TiO (P-62m) / DFT (r2SCAN) / formation energy from the elements -2.80 eV/atom [experiment: TiO (phase not stated): formation enthalpy -543 kJ/mol, or -2.81 eV/atom (298 K)]
Ti2VO5 (Cc) / hybrid DFT (HSE06) / theoretical E_g 1.24 eV
SiB2O5 (Pbam), ion: O, by: vacancy, directions: 1 / a learned potential (on structures that it relaxed and DFT didn't) / O vacancy migration barrier along the lowest-energy path (machine-learning potential) 2.81 eV
Ge2O3(TeO3) (P31m) / AFQMC on cohesion (with the RPA's size correction) / AFQMC cohesive energy 4.46 eV/atom / ratio of the correlation contribution to the total cohesive energy 54 %
SiTeSe (P2_1/c) / r²SCAN+rVV10 / average volume per atom 31.6 Å3/atom
Ba3Ti2ReO6(BO3)2 (Ima2) / DFT (r2SCAN) / average volume per atom 13.0 Å3/atom
half-Heusler ZrNiSi / the relaxation of a second structure type (r²SCAN) / DFT bandgap change ΔE_g on going to the ZrBeSi-type phase -0.95 eV / ΔV/V_0 (original phase → ZrBeSi-type) -5.0 %
FeSc2TaS6 (R3) / r²SCAN+rVV10 / crystallographic density D_x 4.46 g/cm3 / energy relative to competing phases 67 meV per atom / atomization energy per atom 5.54 eV/atom / total density of states (TDOS) at E_F 0.17 per eV per atom
Cs10CrAs14O4I2 (P1), ISPIN = 1 / r²SCAN+rVV10 / average volume per atom 35.6 Å3/atom
Tl3PbNi4O14 (R-3m) / DFT (r2SCAN) / incompressibility 186 GPa
SrLaIn4 (P-6m2) / DFT (r2SCAN) / crystallographic density D_x 6.34 g/cm3 / energy relative to competing phases 35 meV per atom / atomization energy per atom 3.16 eV/atom / total density of states (TDOS) at E_F 0.51 per eV per atom
BeB2C (C2) / a learned potential, on a structure that the potential relaxed and DFT didn't / V_MLIP (MLIP-relaxed geometry, not DFT-relaxed) 7.67 Å3/atom / formation energy from a machine-learning potential on its own relaxed structure without DFT relaxation 0.097 eV/atom / energy relative to competing phases from a machine-learning potential, on a geometry optimized with the potential but not with DFT 315 meV per atom
YScAl2O6 (Pmc2_1) / hybrid DFT (HSE06) / theoretical minimum direct band gap 6.52 eV
Cu2SnTaTe5 (C2) / r²SCAN+rVV10 / average volume per atom 29.4 Å3/atom
Rb2RuO4 (Pnma) / DFT (r2SCAN) / theoretical E_g 1.37 eV
GeC (C2/m) / r²SCAN+rVV10 / formation energy from the elements 0.08 eV/atom